Calculated properties

* Mo(110) with a (2×1) array of threefold-coordinated O adatoms at a coverage of 0.5 ML, reaction BuSH → SBu* + H* (by S-H scission, on the surface's metal atoms; BuSH = butanethiol), 1.12 nm² cell: r2SCAN+rVV10 q_Bader of the reacting Mo atom at the transition state 0.48 e, q_Bader of the reacting S atom at the transition state -0.22 e, q_Bader of the reacting H atom at the transition state 0.00 e